First-principles data

Calculations on V2Ir2Pd (P4/mbm) with DFT (r2SCAN) yield a reflectance at 450 nm of 59 %, a reflectance at 550 nm of 58 %, a reflectance at 633 nm of 59 % and a reflectance at 650 nm of 59 %.

With DFT (r2SCAN), we obtain for ZrNiP2 (P4/nmm) a bulk modulus B0 of 162 GPa.

With DFT (r2SCAN), we obtain for cryolite-type sodium hexafluorogallate an elastic stiffness constant C44 of 30.2 GPa, an elastic stiffness constant C55 of 23.7 GPa, an elastic stiffness constant C66 of 32.2 GPa, an elastic stiffness constant C15 of -1.7 GPa, an elastic stiffness constant C25 of -5.2 GPa and an elastic stiffness constant C35 of 9.6 GPa.

With DFT (r2SCAN), we obtain for Ta3H2 (C2/m) a mean Bader charge on tantalum atoms of 0.49 e and a mean Bader charge on hydrogen atoms of -0.74 e.